Simulation summary

At the r2SCAN with HSE06 band edges level, antisite O on the F sublattice (O<sub>F</sub>) in monoclinic Zr(PO<sub>4</sub>)F (space group #15) (remark: further charges may be stable) shows an emission bandwidth at 300 K for electron capture by a center of charge 0 of 0.83 eV.
According to DFT-r2SCAN, the (1 0 1) surface plane of orthorhombic Er(SeO<sub>3</sub>)Cl (space group #62) (top layer O (out of SeO), then Se (out of SeO) and Cl) (remark: 4f levels left out) has an occupied surface-state energy relative to the VBM of 0.76 eV and a direction-averaged surface stress (tensile positive) of 0.8 N/m.
According to r2SCAN+rVV10 with HSE06 band edges, substitutional Zr on the Sc site (Zr<sub>Sc</sub>) in monoclinic YScSe<sub>3</sub> (space group #12) (2a (0, 0, 0)) has a (0/+1) defect level above the top of the valence band of 1.26 eV and a (0/+1) defect level below the bottom of the conduction band of 0.18 eV.
At the DFT-HSE06 level, an In monovacancy (V<sub>In</sub>) in orthorhombic Ra<sub>2</sub>In<sub>2</sub>O<sub>5</sub> (space group #46) (Wyckoff site 4b, x = 0.25, y = 0.56, z = 0.02) shows a (+1/+2) defect level above the top of the valence band of 0.29 eV, a (+1/+2) defect level below the bottom of the conduction band of 1.60 eV, a (0/+1) defect level above the top of the valence band of 0.73 eV, a (0/+1) defect level below the bottom of the conduction band of 1.15 eV, a (-1/0) defect level above the top of the valence band of 1.34 eV and a (-1/0) defect level below the bottom of the conduction band of 0.55 eV.
According to r2SCAN+U, the (1 1 0) surface plane of tetragonal Sr<sub>2</sub>AlMoO<sub>6</sub> (space group #139) (top layer Sr<sub>2</sub>O<sub>2</sub>, then AlMoO<sub>4</sub>, from the bulk band edges) has an E<sub>vac</sub> − E<sub>VBM</sub> of 2.63 eV.
At the r2SCAN with HSE06 band edges level, a Si monovacancy (V<sub>Si</sub>) in hexagonal CrSi<sub>2</sub> (in the growth regime where the defect forms most readily) (remark: further charges may be stable) shows an E<sub>f</sub>(q = -4, E<sub>F</sub> = E<sub>VBM</sub>) of 2.92 eV.
According to DFT-r2SCAN, the (100) surface of GdPtSb (space group F-43m) (ending in Pt over GdSb, from the bulk band edges) has a CBM depth below vacuum of 3.87 eV.
According to r2SCAN+rVV10 with HSE06 band edges, Li at an interstitial site (Li<sub>i</sub>) in orthorhombic Y<sub>2</sub>Se<sub>3</sub> (space group #70) (in the growth regime where the defect forms most readily) has an E<sub>f</sub>(q = +1, E<sub>F</sub> = E<sub>VBM</sub>) of -2.08 eV and an E<sub>f</sub>(q = 0, E<sub>F</sub> = E<sub>VBM</sub>) of -0.04 eV.
According to DFT-r2SCAN, the (100) surface of MgIn (space group P4/mmm) (ending in half a plane of In over Mg) has an outward displacement of the outermost In atoms relative to the slab centre of -0.14 Å.
According to r2SCAN with HSE06 band edges, substitutional Al on the Zr site (Al<sub>Zr</sub>) in tetragonal Ba<sub>4</sub>Zr<sub>3</sub>O<sub>10</sub> (space group #139) (4e site (0, 0, 0.14)) (remark: further charges may be stable) has an emission bandwidth at 300 K for electron capture by a center of charge 0 of 0.62 eV.
According to r2SCAN+rVV10, the (0 1 0) surface plane of orthorhombic PuTe<sub>3</sub> (space group #63) (top layer 2 Te, then Pu) has a site-projected magnetic moment of the outermost Pu atoms of 4.94 μB.
According to DFT-r2SCAN, the (010) surface of Y4RhPt3 (space group Pmm2) (ending in Y2Pt2 over Y2RhPt and, on the other side, ending in Y2RhPt over Y2Pt2) has an average surface energy of 1.42 J/m^2 and an isotropic part of the mean tensile surface stress of 1.3 N/m.
According to DFT-HSE06, the (10-17) surface of As2Te2S (space group R-3m) (ending in Te over As, from the bulk band edges) has a CBM depth below vacuum of 4.33 eV.
At the r2SCAN+rVV10 level, Nb7Te12 (space group C2/m) shows a calculated energy band gap of an isolated layer of 0.00 eV.
At the r2SCAN with HSE06 band edges level, a Sr monovacancy (V<sub>Sr</sub>) in rock-salt SrO (in the growth regime where the defect forms most readily) shows a defect formation enthalpy with the Fermi energy at midgap of 0.80 eV.
According to DFT-HSE06, the (0 1 0) surface plane of triclinic C<sub>5</sub>H<sub>5</sub>CoN<sub>5</sub>O<sub>3</sub> (space group #2) (top layer N, then H, from the bulk band edges) has an E<sub>vac</sub> − E<sub>VBM</sub> of 6.94 eV.
At the DFT-r2SCAN level, the (1 1 0) surface plane of A15 V<sub>3</sub>Ge (top layer Ge, then V and, on the other side, top layer V, then V and V) shows an average surface energy of 2.37 J/m^2 and an isotropic part of the mean tensile surface stress of 1.8 N/m.
At the DFT-r2SCAN level, a chemically disordered alloy of MgSiPAs (space group #122) shows a formation enthalpy of -0.47 eV/atom.
At the PBE0 level, substitutional Y on the Hf site paired with substitutional La on the Hf site (Y<sub>Hf</sub>–La<sub>Hf</sub>) in orthorhombic HfO<sub>2</sub> (space group #29) (remark: the host may rearrange around La_Hf–Y_Hf(+1)) shows a (0/+1) defect level above the top of the valence band of 0.94 eV.
According to r2SCAN+rVV10, a chemically disordered alloy of Cd<sub>x</sub>Pb<sub>1−x</sub>Se (x = 0.639) (space group #186) (remark: The cell didn't keep the structure that is given, since its atoms moved up to 1.8 Å from their sites, so its values are those of a distorted form) has a cell volume per atom of 29.7 A^3/atom.
At the DFT-r2SCAN level, the (0 0 1) surface plane of tetragonal La<sub>2</sub>Pd<sub>4</sub>GaSi<sub>3</sub> (space group #115) (top layer La, then Si) shows a work function φ of 2.20 eV.
At the r2SCAN+rVV10 with HSE06 band edges level, substitutional N on the Se site (N<sub>Se</sub>) in triclinic ordered GeSe<sub>0.75</sub>S<sub>0.25</sub> (space group #2) (2i Wyckoff site with reduced coordinates (0.3, 0.81, 0.85)) (remark: further charges may be stable) shows a number of unpaired spins in charge state 0 of 1 and a number of unpaired spins in charge state -1 of 0.00.
At the DFT-r2SCAN level, the (1 0 0) surface plane of xenotime-type LuAsO<sub>4</sub> (top layer O, then LuAsO<sub>2</sub>) shows an occupied surface-state energy relative to the VBM of 0.48 eV and a direction-averaged surface stress (tensile positive) of 1.8 N/m.
According to DFT-r2SCAN, the (0001) surface plane of hexagonal La<sub>2</sub>Ni<sub>2</sub>SbAs (space group #187) (top layer La, then NiAs) has a work function φ of 3.19 eV.